Simulation summary

When a neutral Ca atom on Al's site in clean AlN(112̄0) surface (1.07 nm² surface cell) is calculated with r2SCAN+rVV10 (remark: this method missed its lab check; includes a rearrangement of the surface), the segregation energy from the fifth atomic layer to the top atomic layer, negative if favourable is -3.28 eV, the segregation energy from the fifth atomic layer to the second atomic layer (negative if favourable) is -0.89 eV, the E_seg(5→3), negative when segregation is favoured is -0.39 eV and the segregation energy from the fifth atomic layer to the fourth atomic layer (negative if favourable) is -0.23 eV.
When a neutral B atom on Ga's site in adsorbate-free GaAs(111)A in its (2×2) phase (surface cell area 1.66 nm²) is calculated with HSE06-D3(BJ)//r2SCAN+rVV10 (remark: r2SCAN+rVV10 missed its lab check), the segregation energy from the fifth atomic layer to the top atomic layer (negative if favourable) is 0.00 eV and the ΔE_seg from the 5th to the 3rd atomic layer (negative favours segregation) is -0.14 eV.